Rb3Nd2HoTe6 (C2/m) | r2SCAN+rVV10 | Rb 4p electron count per atom (filled states): 6.0 | VBM-referenced center of mass of the occupied Rb 4p partial DOS: -11.08 eV | Nd 5d electron count per atom (filled states): 1.8 | Ho 5d electron count per atom (filled states): 1.8 | Te 5s electron count per atom (filled states): 1.7 | VBM-referenced center of mass of the occupied Te 5s partial DOS: -9.95 eV
C28H26N4S4 (#2) | r2SCAN+rVV10 | C 2p electron count per atom (filled states): 2.8 | VBM-referenced center of mass of the occupied C 2p partial DOS: -4.88 eV | H 1s electron count per atom (filled states): 0.7 | VBM-referenced center of mass of the occupied H 1s partial DOS: -4.46 eV | N 2p electron count per atom (filled states): 3.5 | VBM-referenced center of mass of the occupied N 2p partial DOS: -3.89 eV
La2Ni2In (#55) | DFT (r2SCAN) | La 5d electron count per atom (filled states): 2.3 | mean energy of the filled lanthanum 5d states measured from the Fermi level: -2.12 eV | La 4f electron count per atom (filled states): 0.2 | mean energy of the filled lanthanum 4f states measured from the Fermi level: -1.42 eV | Ni 3d electron count per atom (filled states): 8.9 | mean energy of the filled nickel 3d states measured from the Fermi level: -1.72 eV
Ca6As2PN (#14) | r2SCAN+rVV10 | As 4s electron count per atom (filled states): 1.8 | VBM-referenced center of mass of the occupied As 4s partial DOS: -9.36 eV | As 4p electron count per atom (filled states): 4.9 | VBM-referenced center of mass of the occupied As 4p partial DOS: -1.25 eV | P 3p electron count per atom (filled states): 5.0 | VBM-referenced center of mass of the occupied P 3p partial DOS: -1.02 eV
Heusler TiMnCo2 (#225) | DFT (r2SCAN) | Ti 3d electron count per atom (filled states): 2.9 | mean energy of the filled titanium 3d states measured from the Fermi level: -2.44 eV | Mn 3d electron count per atom (filled states): 5.7 | mean energy of the filled manganese 3d states measured from the Fermi level: -2.47 eV | Co 3d electron count per atom (filled states): 7.8 | mean energy of the filled cobalt 3d states measured from the Fermi level: -2.22 eV
SrIr2Ga5 (#71) | DFT (r2SCAN) | Ir 5d electron count per atom (filled states): 8.1 | mean energy of the filled iridium 5d states measured from the Fermi level: -2.97 eV | Ga 4s electron count per atom (filled states): 1.1 | mean energy of the filled gallium 4s states measured from the Fermi level: -6.60 eV | Ga 4p electron count per atom (filled states): 2.1 | mean energy of the filled gallium 4p states measured from the Fermi level: -3.61 eV
InRuO4 (#14) | DFT (r2SCAN) | In 5s electron count per atom (filled states): 0.5 | VBM-referenced center of mass of the occupied In 5s partial DOS: -5.56 eV | In 5p electron count per atom (filled states): 0.6 | VBM-referenced center of mass of the occupied In 5p partial DOS: -4.07 eV | Ru 4d electron count per atom (filled states): 5.5 | VBM-referenced center of mass of the occupied Ru 4d partial DOS: -4.20 eV
B1 lanthanum nitride | DFT (r2SCAN) | La 5d electron count per atom (filled states): 1.5 | VBM-referenced center of mass of the occupied La 5d partial DOS: -1.65 eV | La 4f electron count per atom (filled states): 0.2 | VBM-referenced center of mass of the occupied La 4f partial DOS: -1.21 eV | N 2p electron count per atom (filled states): 4.0 | VBM-referenced center of mass of the occupied N 2p partial DOS: -1.32 eV